Calculated properties

elementary step AlCl3* → AlCl2* + Cl* over Al/Ni-terminated NiAl(110) with 12.8 Al adatoms per nm², in-plane cell area 0.94 nm² by rev-vdW-DF2 (remark: the barrier may be too high, as the path starts above the reactants' lowest state; the surface itself rearranges) → Al-Cl bond length in the transition state (breaking bond) 3.18 Å, imaginary frequency of the transition state (magnitude, rigid slab) 25 cm^-1, net Bader charge of the adsorbate at the transition state -1.25 e, change in forward activation energy on including zero-point energy -0.02 eV
AlCl4* → AlCl3* + Cl* on the Al-terminated RuAl(100) surface by rev-vdW-DF2 → Al-Cl bond length in the transition state (breaking bond) 3.50 Å, imaginary frequency of the transition state (magnitude, rigid slab) 43 cm^-1, net Bader charge of the adsorbate at the transition state -1.31 e, change in forward activation energy on including zero-point energy -0.01 eV